Calculated properties

compound	space group	method	result
NaAuS2	Cmcm	PET-OMat-S (machine-learned potential)	volume per atom 26.7 Å3/atom
MoBiN3	Ama2	BEEF-vdW	mh* (harmonic average over directions) 0.485 mₑ; optical transition energy (median) 3.406 eV